LAK run on HfSnO4 (space group Pmmm) finished: mean electron effective mass = 0.34 m_e
PBE+D3(BJ) run on AuInCl4 (space group C2/m), at 0.5 GPa finished: mean electron effective mass = 0.42 m_e